## Be2C4SiW2 (P3m1)
HSE06 results
density: 9.43 g/cm³
energy above competing phases: 289 meV/atom

## As6Pt4Sr (R-3), temperature: 300
r2SCAN results
lattice thermal conductivity along c at 300 K by the Boltzmann equation in r2SCAN: 14.30 W/(m K)

## FMoO5V (P31m)
r2SCAN+U results
theoretical band gap: 1.86 eV

## IrMo2O6 (P42/mnm)
SCAN results
theoretical band gap: 0.00 eV

## Ba3Cu2KLi2Po2Te6 (Cmm2)
r2SCAN results
volume: 30.9 Å³ per atom

## O10SbV3 (Pc)
r2SCAN+rVV10 with the gap of HSE06, with independent particles results
film's extinction coefficient k at 248 nm: 1.20
film's refractive index n at 248 nm: 2.68

## tetragonal scheelite BiO4V (I41/a), temperature: 900, bands: hse06, carriers: electrons, doping: 19
AMSET without the carriers' screening of phonons (r2SCAN's bands fitted to HSE06's, with spin-orbit coupling) results
mobility of electrons at 900 K by AMSET: 1 cm²/(V s)
mobility of electrons at 900 K by AMSET along the second-best axis: 1 cm²/(V s)
share of polar phonons in the pure crystal's scattering of electrons at 900 K: 99 %
rate at which polar phonons scatter electrons in the pure crystal at 900 K: 792.0 per ps
mobility with 10¹⁹ electrons per cm³ at 900 K by AMSET: 1 cm²/(V s)
conductivity with 10¹⁹ electrons per cm³ at 900 K by AMSET: 1 S/cm

## LaAcTc2O10 (P-4m2)
an independent-particle absorption spectrum (r2SCAN, shifted to HSE06's gap) results
theoretical height of the onset of absorption above the band gap: 0.16 eV
birefringence at 589 nm: 0.190
refractive index at 589 nm: 2.22